{"formula": "a Σ3(112) grain boundary in Ir with P for its tight atom", "xc": "r2SCAN", "segregation energy normalised per defect [eV]": -0.829, "excess volume [Å]": 1.03, "area-specific resistance (ASR) [fΩ m²]": 0.8588}
{"formula": "Ru (202̄3) GB with S at both interstitial site 3 and the large-volume substitutional site", "xc": "PET-MAD (a learned potential)", "segregation energy normalised per defect [eV]": -0.991, "grain boundary formation energy [J/m^2]": 0.469, "excess volume [Å]": 1.15}
{"formula": "a Σ5(310) grain boundary in Mo with C in hole 1 and O in hole 2 and C for its tight atom", "xc": "r2SCAN", "segregation energy normalised per defect [eV]": -1.92, "excess volume [Å]": 1.52, "area-specific resistance (ASR) [fΩ m²]": 2.179}
{"formula": "(10-12) grain boundary in Ru with C in hole 1 and C in hole 3 and its roomy atom taken out, in a 2-fold cell", "xc": "PET-MAD (a learned potential)", "segregation energy normalised per defect [eV]": -0.414, "grain boundary formation energy [J/m^2]": 1.21, "excess volume [Å]": 0.705}
{"formula": "Σ5(310) grain boundary in molybdenum with sulfur segregated to interstitial site 3", "xc": "r2SCAN", "segregation energy normalised per defect [eV]": -2.78, "grain boundary formation energy [J/m^2]": -0.996, "excess volume [Å]": 0.796, "area-specific resistance (ASR) [fΩ m²]": 1.408}
{"formula": "Ru (101̄1) GB with a vacancy at the open site (2× supercell)", "xc": "LDA (Quantum ESPRESSO, on a learned potential's structure)", "segregation energy normalised per defect [eV]": 0.145, "grain boundary formation energy [J/m^2]": 2.69}
{"formula": "O-decorated Σ17(530) boundary in Mo (interstitial position 1)", "xc": "r2SCAN", "segregation energy normalised per defect [eV]": -2.34, "grain boundary formation energy [J/m^2]": 0.776, "excess volume [Å]": 0.435, "area-specific resistance (ASR) [fΩ m²]": 1.013}
{"formula": "(101̄2) GB in Ru with interstitial C at site 3 and O substituting for Ru at the compressed site", "xc": "PET-MAD (a learned potential)", "segregation energy normalised per defect [eV]": -0.861, "grain boundary formation energy [J/m^2]": -0.869, "excess volume [Å]": 1.20}
{"formula": "a Σ19(116) grain boundary in Cu with S for its tight atom", "xc": "PET-MAD (a learned potential)", "segregation energy normalised per defect [eV]": 0.309, "grain boundary formation energy [J/m^2]": 0.911, "excess volume [Å]": 0.653}
{"formula": "C-doped Cu Σ19(116) grain boundary (interstitial site 2 + large-volume substitutional site) with a vacancy at the small-volume site", "xc": "PET-MAD (a learned potential, grain ang: 16, relaxed ang: 12)", "segregation energy normalised per defect [eV]": -1.15, "grain boundary formation energy [J/m^2]": -0.138, "excess volume [Å]": 0.555}
{"formula": "Σ17(530) grain boundary in Cu with C at interstitial site 2 and S at the tight substitutional site", "xc": "PET-MAD (a learned potential)", "segregation energy normalised per defect [eV]": -0.724, "grain boundary formation energy [J/m^2]": 0.284, "excess volume [Å]": 0.774}
{"formula": "Cu Σ3(111) GB with interstitial O (site 1) and two Cu vacancies (large-volume and small-volume sites) in a 4× supercell", "xc": "PET-MAD (a learned potential)", "segregation energy normalised per defect [eV]": -0.52, "grain boundary formation energy [J/m^2]": 0.616, "excess volume [Å]": 0.899}